compound  symmetry  functional  result
triclinic C₂₀H₂₆CuN₄O₈  No. 2  r2SCAN+rVV10  electric field gradient V_zz at Cu 4.37 ×10²¹ V/m²; (V_xx − V_yy)/V_zz at the Cu site 0.77; magnitude of the Cu quadrupole coupling constant 23.2 MHz; highest-frequency Cu NQR line 12.7 MHz
orthorhombic BiMg₂O₂(PO₄)  No. 62  r²SCAN  stiffness coefficient c11 132 GPa; stiffness coefficient c12 43.8 GPa; stiffness coefficient c13 59.1 GPa; stiffness coefficient c22 278 GPa; stiffness coefficient c23 57.3 GPa; stiffness coefficient c33 196 GPa
tetragonal Ti₂CoB₂  No. 127  r²SCAN  Ti 3d partial density of states at the Fermi level per eV per Ti atom 0.57; Co 3d partial density of states at the Fermi level per eV per Co atom 0.40; B 2p partial density of states at the Fermi level per eV per B atom 0.14
Zr5TaC6  C2/m  r²SCAN  stiffness coefficient c44 196 GPa; stiffness coefficient c55 194 GPa; stiffness coefficient c66 188 GPa; stiffness coefficient c15 -9.6 GPa; stiffness coefficient c25 10.0 GPa; stiffness coefficient c35 -0.2 GPa